Crystal, Symmetry, System, Method, Remark, Highest optical phonon frequency at Γ [cm^-1]
AlCZr₂, R3m, using the Ti₂AlC cell parameters, DFT-HSE06, without LO-TO splitting, 717